formula & symmetry & theory & mean atomic volume [Å³/atom] \\
\hline
ZnNpF$_6$ & Fm-3m & r²SCAN+U & 18.4 \\
Cs$_2$CeNp$_3$O$_{12}$ & R-3m & r²SCAN & 19.2 \\